Simulation summary

Ti$_2$Rh [I4/mmm] (uniaxial strain ∥ [001]: -1%) was studied in PBEsol, where its volume equals 14.8 Å³/atom.
Si$_3$Se$_4$ [Pbam] (uniaxial strain ∥ [010]: +0.8%) was studied in r2SCAN, where its volume equals 22.5 Å³/atom.
Within MACE-MPA-0 (machine-learned potential), Ti$_3$Pd$_2$Zn [P4mm] (remark: doubtful: it relaxed to a cell whose proportions differ from the given one's by over 8%) is found to have a volume of 15.8 Å³/atom.
Within PET-MAD-S 1.6 (machine-learned potential), V$_2$H [I4$_1$/amd] is found to have a volume of 9.5 Å³/atom.